Simulation summary

## In-Ga-Zn oxide (amorphous, 1:1:2 metal atomic ratio), O atom (bonded to 4 Zn; 2.79 Å from the defect) at an O vacancy with one H 3.1 Å away (charge -1; as H on metal; the missing O was bonded to 1 In, 1 Ga and 2 Zn; the metals nearest to the vacant site are In at 1.7 Å, In at 2.1 Å, Zn at 2.2 Å, Ga at 2.7 Å and Zn at 3.2 Å)
HSE06 on r²SCAN geometries results
remark: such values missed their lab check; a learned potential made the glass; metals trap two of the electrons, and in HSE06 such forms are almost never as stable as charge +1; includes a lasting rearrangement of the glass
quadrupole coupling C_Q of ¹⁷O: -1.41 MHz

## amorphous indium gallium oxide with an atomic In:Ga ratio of 1:2, O atom (bonded to 3 Ga at 1.80 to 2.22 Å), defect-free, quenched sample 3
HSE06 on r²SCAN geometries results
remark: such values missed their lab check; a learned potential made the glass
quadrupole coupling C_Q of ¹⁷O: 5.16 MHz

## amorphous InGaZnO4, O atom (bonded to 2 In and 1 Ga; 3.34 Å from the defect) at an O vacancy with one H 3.4 Å away (charge -1; as H on metal; the missing O was bonded to 3 In and 1 Ga; the metals nearest to the vacant site are Ga at 1.5 Å, Zn at 1.9 Å, Ga at 2.2 Å, Zn at 3.2 Å and Ga at 3.3 Å)
r²SCAN results
remark: such values missed their lab check; a learned potential made the glass; metals trap two of the electrons, and in HSE06 such forms are almost never as stable as charge +1
quadrupole coupling C_Q of ¹⁷O: 5.37 MHz
field-gradient asymmetry η: 0.52

## amorphous gallium zinc oxide with an atomic Ga:Zn ratio of 2:1, O atom (bonded to 1 Ga and 2 Zn; 2.89 Å from the defect) at an O vacancy (charge +2; the missing O was bonded to 3 Ga; nearest metals Ga at 2.7 Å, Ga at 2.7 Å, Ga at 3.3 Å, Zn at 3.3 Å and Ga at 3.3 Å)
LAK on r²SCAN geometries results
remark: such values missed their lab check; a learned potential made the glass
quadrupole coupling C_Q of ¹⁷O: 4.42 MHz